Crystal & Symmetry & Case & Method & Remark & Result \\
\hline
C$_4$H$_5$BrN$_2$O & P-1, no. 2 & -2% biaxial strain in the (001) plane & r2SCANh & - & calculated smallest direct gap 4.974 eV \\
LuSr$_2$AsO$_6$ & C2/m, no. 12 & - & DFT (r2SCAN) & - & ΔE$_f$ -2.90 eV/atom \\
C$_5$H$_8$N$_4$O$_4$ & Cc, no. 9 & at 4 GPa & DSH & - & calculated smallest direct gap 6.820 eV \\
C$_{20}$H$_{19}$NO$_4$ & P-1, no. 2 & -3.6% biaxial strain in the (010) plane, other dimensions held & rVV10 & - & mean nearest-neighbor separation 1.156 Å; min. N–1NN distance 1.028 Å; maximum first-shell N–neighbour separation r$_{max}$ 1.028 Å \\
Cu$_2$Ta$_2$C & R-3m, no. 166 & - & DFT (r2SCAN) & - & ΔE$_f$ -0.17 eV/atom \\
ZrRu3N4 & Cmmm & at 12 GPa & optB86b-vdW & - & density of states within about 0.2 eV of the Fermi energy 0.915 states/eV per atom \\
BaSrMg2Si2 & P4mm & -3.6% uniaxial strain along [100] & DFT (LDA) & - & cell volume per atom 25.2 Å3/atom \\
C$_6$H$_6$IP & P2$_1$/m, no. 11 & at 1 GPa & HLE16 & - & m$_h$* (harmonic average over directions) 3.377 m₀ \\
lead zinc tungstate & Fm-3m, no. 225 & - & DFT (PBEsol) & - & cell volume per atom 12.7 Å3/atom \\
Co$_2$Zr$_2$GeSb & I-42d, no. 122 & - & DFT (r2SCAN) & - & cell volume per atom 17.7 Å3/atom \\
HfNi3Si4 & Pm & - & PET-OMat-S (machine-learned potential) & - & ΔE$_f$ -0.42 eV/atom \\
SnSiO$_4$ & P4$_1$22, no. 91 & - & hybrid DFT (HSE06) & - & ΔE$_f$ -2.09 eV/atom \\
ZnCd$_2$PbSe$_4$ & Pm, no. 6 & Pm order with 46% unlike pairs & hybrid DFT (HSE06) & - & calculated VBM–CBM gap 1.15 eV \\
V$_5$NbTa$_8$ & Pm, no. 6 & -3% uniaxial strain along [100] & DFT (PBEsol) & - & cell volume per atom 15.9 Å3/atom \\
Bi$_2$AcLi$_2$Hg & P-3m1, no. 164 & - & SCAN & - & ΔE$_f$ -0.66 eV/atom \\
CZGeS & Ama2, no. 40 & -1.5% biaxial strain in the (100) plane & DFT (r2SCAN) & - & density of states within about 0.4 eV of the Fermi energy 0.322 states/eV per atom; ΔE vs. the undeformed cell 2.592 meV atom⁻¹; mean in-plane stress σ$_∥$ (positive = tensile) -1.346 GPa \\
AlCr$_2$LuO$_6$ & R3, no. 146 & on the lattice of ScCr2AlO6 & hybrid DFT (HSE06) & - & magnetic moment 0.60 μ_B/atom \\
FeV$_3$Nb$_2$ & R-3m, no. 166 & - & SCAN+rVV10 & - & density of states within about 0.2 eV of the Fermi energy 0.841 states/eV per atom \\
Na2TlInBr4 & Imma & - & DFT (r2SCAN) & - & m$_h$* (harmonic average over directions) 1.810 m₀ \\
Al$_2$CuAgS$_4$ & I-42m, no. 121 & +0.5% biaxial strain in the (001) plane & DFT (r2SCAN) & - & cell volume per atom 19.7 Å3/atom \\
HfNi5As & P4/mmm & - & vdW-DF2 & - & ΔE$_f$ -0.33 eV/atom \\
AlTi$_2$SmN & P4/mmm, no. 123 & at 4.5 GPa & DFT (PBEsol) & - & volume strain ε$_V$ -3.432 % \\
Cu$_3$SrO$_4$ & Pm-3n, no. 223 & - & SevenNet-l3i5 (machine-learned potential) & - & lowest zone-center optical phonon frequency (negative if imaginary) 140.5 cm^-1 \\
Ga$_5$NiMoTa & Pmm2, no. 25 & - & DFT (r2SCAN) & - & cell volume per atom 14.7 Å3/atom \\
AlTi$_2$N & P6$_3$/mmc, no. 194 & +0.8% uniaxial strain along [0001] & DFT (r2SCAN) & - & mean ε$_{trans}$ -0.182 % \\
tungsten tetrabromide oxide & I4, no. 79 & - & r2SCAN+rVV10 & - & cell volume per atom 26.2 Å3/atom \\
Pb$_3$Ge$_3$Si$_2$ & R3m, no. 160 & on the lattice of Sn3Ge3Si2 & vdW-DF & - & density of states within about 0.2 eV of the Fermi energy 0.265 states/eV per atom \\
Tl2Ga2SeTe3 & Fmm2 & - & DFT (PBEsol) & - & ΔE$_f$ -0.37 eV/atom \\
Ge3TeSeS4 & - & sheet & rSCAN & doubtful & ionisation energy 5.98 eV \\
AgLa$_2$Si & Fm-3m, no. 225 & - & hybrid DFT (HSE06) & - & calculated VBM–CBM gap 0.00 eV \\
RbSeO$_4$ & P-1, no. 2 & - & mBEEF & - & ΔE$_f$ -1.15 eV/atom \\
Pd$_2$Co & Cmcm, no. 63 & - & EAM (force field) & - & bulk modulus K 202 GPa \\